formula & space group & functional & theoretical band gap [eV] \\
\hline
Mg$_{2}$SnTe$_{4}$ & I$\bar{4}$2m, tetragonal & GW (G0W0@r²SCAN) & 2.2 \\